DFT results

compound	space group	case	functional	remark	result
bixbyite In2O3	Ia-3	Zn migration by the interstitial mechanism, path: the lowest for long-range travel, charge +2	hybrid DFT (HSE06)	not checked against measurements	migration barrier 0.45 eV; migration volume (positive if pressure raises the barrier) 5.6 Å³; slope of the migration barrier with tensile biaxial strain in the (001) plane (minimum over orientations) -101 meV/%; slope of the migration barrier with tensile biaxial strain in the (001) plane (maximum over orientations) -23 meV/%; slope of the migration barrier with tensile strain under uniaxial stress along [110] (minimum over orientations) -82 meV/%; slope of the migration barrier with tensile strain under uniaxial stress along [110] (maximum over orientations) 51 meV/%
gas-phase dissociative electron attachment e⁻ + InH2Ph → InH2 + Ph⁻	-	-	ωB97M-V//ωB97X-D3(BJ)	not checked against measurements	thermochemical threshold energy at 0 K 2.09 eV
gas-phase ion-pair formation e⁻ + Sn(OH)(OiPr) → Sn(OiPr)⁺ + OH⁻ + e⁻	-	-	PBE0-D3(BJ)//ωB97X-D3(BJ)	not checked against measurements	thermochemical threshold energy at 0 K 8.71 eV
I	Immm	r2SCAN structure, axes a < b < c	DFT-PBEsol	without dispersion, so weakly bound layers or chains may lie too far apart; the lattice has imaginary phonons at 295 K in one or more functionals	ballistic conductance per area (across the (001) plane) 0.0299 ×10¹⁵ S/m²; ballistic conductance per area (across the (100) plane) 0.734 ×10¹⁵ S/m²; ballistic conductance per area (across the (010) plane) 0.328 ×10¹⁵ S/m²; ballistic conductance per area (across the (110) plane) 0.647 ×10¹⁵ S/m²; ballistic conductance per area (across the (101) plane) 0.685 ×10¹⁵ S/m²; ballistic conductance per area (across the (011) plane) 0.294 ×10¹⁵ S/m²
pseudomorphic Cu overlayer on Pt(110)	-	-	DFT-PBEsol	the same calculation in r2SCAN+rVV10 missed its lab check on wetting	energy per atom to add monolayer 1 from the unstrained bulk metal (negative if it wets) -0.52 eV; energy per atom to add monolayer 2 from the unstrained bulk metal 0.27 eV; change in surface energy from the first monolayer, against the bulk metal -0.77 J/m²; binding energy per atom of the first monolayer against free atoms (positive if bound) 4.59 eV; energy per atom to bury the first monolayer under the substrate's top layer 0.37 eV
TaSi2	P6222	antisite disorder, long-range order parameter 0.76, where 1 is ordered and 0 random	DFT-PBEsol	-	typical distance from Ta to the nearest Ta 2.96 Å; typical distance from Ta to the nearest Si 2.59 Å; typical distance from Si to the nearest Si 2.53 Å
hydroxylated monoclinic ZrO2(-111), with 4.5 bridging OH per nm²	-	reaction O-H* + Ru(PhEt)(Et-chd) → O-Ru(Et-chd)(PhEt·H)* (Ru(PhEt)(Et-chd) = (1-ethyl-1,4-cyclohexadiene)(ethylbenzene)ruthenium), 1.33 nm² cell	optB88-vdW//r2SCAN+rVV10	r2SCAN+rVV10 missed its lab check on barriers; a higher saddle may lie on the way; a lower path may exist	activation barrier (from the adsorbed state) 2.09 eV; transition-state energy (relative to the separated reactants) 0.90 eV
the gas-phase reaction Al(SiH3)Cl2 → AlCl2 + SiH3	-	-	a collision-limit estimate on r2SCAN-D4//PBE0-D3(BJ)	not checked against measurements	log10 of an upper bound on the high-pressure rate constant in s⁻¹ (200 °C) -11.7; log10 of an upper bound on the high-pressure rate constant in s⁻¹ (300 °C) -6.4; log10 of an upper bound on the high-pressure rate constant in s⁻¹ (400 °C) -2.8
Mo	Im-3m	Fe migration by the vacancy mechanism, on Mo's site, paired with a vacancy of Mo	RPBE on r2SCAN geometries	not checked against measurements	migration barrier (in all three dimensions) 1.09 eV; top of the highest hop in which the guest moves (above the lowest guest-vacancy pair) 0.73 eV; solute-vacancy binding energy (positive if they attract) 0.07 eV
an isolated pair of neutral Zn and W atoms	-	lowest electronic state found, relative to the separate atoms	scalar-relativistic PBE0	not checked against measurements	interaction energy (0.8 Å apart) 435.5 eV; interaction energy (0.9 Å apart) 260.8 eV
the reaction hfac* + NH3* → Hhfac* + NH2* on Ir(211)	-	Hhfac: hexafluoroacetylacetone (enol), hfac: hexafluoroacetylacetonate	harmonic transition-state theory on rev-vdW-DF2	this method missed its lab check on barriers; a lower minimum lies just before the saddle	log10 of the forward rate constant in s⁻¹ (200 °C, per site at unit coverages) 0.6; log10 of the forward rate constant in s⁻¹ (300 °C, per site at unit coverages) 2.7; log10 of the forward rate constant in s⁻¹ (400 °C, per site at unit coverages) 4.1
BN	F$\bar{4}$3m	selenium on a nitrogen site at a coherent twin boundary (CTB) on (111), a rotation twin, charge +1	HSE06 on r2SCAN geometries	not checked against measurements	segregation energy (on the site nearest the fault plane, negative if bound, from the side of the polar fault on which the guest's energy is lower) -0.158 eV
unsupported w-ZnO(10$\bar{1}$0) film (P6_3mc, 8 cation layers)	-	bare	r2SCAN+rVV10	not checked against measurements	effective coordination number in cation layer 1 (counted from the surface, mean of both faces) 3.4; effective coordination number in cation layer 2 (counted from the surface, mean of both faces) 4.0; effective coordination number in cation layer 3 (counted from the surface, mean of both faces) 4.0; effective coordination number in cation layer 4 (counted from the surface, mean of both faces) 4.0
gaseous Zn(O2CH)	-	name: (formato)zinc	ωB97X-D3(BJ)	-	zero-point energy 0.630 eV; lowest harmonic wavenumber 196 cm-1; highest harmonic wavenumber 3074 cm-1
hydroxylated α-Al2O3(0001), with 15.3 bridging OH per nm²	-	Al atom (bonded to Cl, and to O of the surface) of intact adsorbed AlCl, coverage 0.73 per nm²	PBEsol ΔSCF on r2SCAN+rVV10 geometries	not checked against measurements; partly dissociated, with a bond stretched by over 18%	core-level Al 2p3/2 binding-energy shift (relative to Al bonded to Cl in gaseous aluminium monochloride) -4.41 eV
clean W(110) surface	-	Mo atom (in F4Mo; bonded to 4 F, and to W of the surface) of reacted MoF6 (split into F4Mo (on W) and 2 × F (on W)), coverage 0.88 per nm²	r2SCAN+rVV10	other products may be lower	shortest bond length Mo-F 1.88 Å; longest bond length Mo-F 2.05 Å; bond length Mo-W (to the surface) 2.49 Å; height above the adsorbate-free surface's top heavy atom 2.1 Å
β-Ga2O3	C2/m	Be on Ga's site next to S on O's site, charge +3, at a 6-fold site of Ga and a 4-fold site of O, C1 but nearly Cs symmetry, local vibrational mode: the highest of 3	HSE06 at r2SCAN's lattice	its lab check passed, but had no case like this; the structure may be metastable in r2SCAN	harmonic wavenumber 959 cm-1
binding of the HO$_{2}$⁻ anion to [Ga(HO$_{2}$)(H$_{2}$O)$_{5}$]²⁺ yielding [Ga(HO$_{2}$)$_{2}$(H$_{2}$O)$_{4}$]⁺ + H$_{2}$O in water	-	ligand, in any protonation state: peroxide	LC-ωPBE-D3(BJ)/SMD//B3LYP-D4 with no outer waters	the same calculation in ωB97M-V/SMD missed its lab check; the method's mean absolute error on like measurements is 8.8 log units	log10 of the binding constant at 25 °C 16.7
amorphous Si$_{2}$N$_{2}$O with NH$_{2}$, OH and NH surface densities of 1.7, 3.4 and 3.4 nm⁻², respectively	-	etch step (*NH)2(*O)Si(OH) + HF(g) → (*NH)2SiF(OH) + *OH (HF breaking the Si-O back bond, with a neighbouring group of the surface as the proton's relay), at the Si that starts bonded to O at 1.62, O at 1.66, N at 1.70 and N at 1.73 Å, whose 1.66 Å bond breaks, 1.18 nm² cell	rev-vdW-DF2//r2SCAN+rVV10	r2SCAN+rVV10 missed its lab check on barriers; a higher saddle may lie on the way; its edge-sharing tetrahedra may be unusually reactive; one patch of a glass that a learned potential made; one site of one small amorphous model; the saddle covers only a later part of the step; the surface is metastable, as it has a lower form	activation barrier (from the adsorbed state) 1.97 eV; transition-state energy (relative to the separated reactants) 1.49 eV
the aqueous cleavage of the Si-O bond of Si(OSiH3)2(NH2)-OSiH3 (a cluster model of silicon oxynitride) by HF	-	3 further explicit waters, etchant at 1 mol/L, associative path	LC-ωPBE-D3(BJ)/SMD//B3LYP-D4	this method missed its lab check; probably overstates the barrier, as another protonated group would leave first	Gibbs energy barrier at 25 °C (largest rise from the reactants or any minimum reached first) 41.3 kJ/mol; log10 of the Eyring rate per bond in s⁻¹ (25 °C, 1 mol/L of etchant) 5.6
P21/c monoclinic phase of HfO$_{2}$ with Sr dopants at 3.12% of cation sites and charge-neutralizing O vacancies at 1.56% of sites	-	clamped to the polar phase's (111) plane at +2% biaxial strain, in its own lowest orientation, one quasi-random Hf31SrO63 cell	HSE06 on r2SCAN+rVV10 geometries	not checked against measurements	energy relative to the polar Pca21 film 3.6 meV per formula unit
Si	Fd$\bar{3}$m	perfect 0° (screw) dislocation, Burgers vector 1/2⟨110⟩, line along ⟨110⟩, lowest core structure found, dipole array with cores 19 Å apart	HSE06 on r2SCAN geometries	this method missed its lab check	highest filled level above the bulk valence band (with a bulk gap of 1.15 eV) 0.19 eV; lowest empty level above the bulk valence band (with a bulk gap of 1.15 eV) 1.00 eV
gas-phase dissociation As2 → As + As	-	parent molecule: diarsenic	ωB97M-V//ωB97X-D3(BJ)	not checked against measurements	bond dissociation energy at 0 K 3.63 eV
amorphous In-Zn-O with In:Zn = 1:3	-	H atom (neighbours In at 1.77 Å (which has 4 O), In at 2.08 Å (5 O); nearest O at 2.47 and 2.48 Å; H at 2.09 Å) at an O vacancy holding two H (charge 0; as two H on metals; the missing O was bonded to 3 In and 1 Zn; nearest metals In at 2.1 Å, Zn at 2.1 Å, In at 2.2 Å, In at 2.6 Å and Zn at 2.9 Å)	HSE06 on r2SCAN geometries	such values missed their lab check, which had only other elements; a learned potential made the glass	quadrupole coupling C_Q of ²H 0.051 MHz; field-gradient asymmetry η 0.66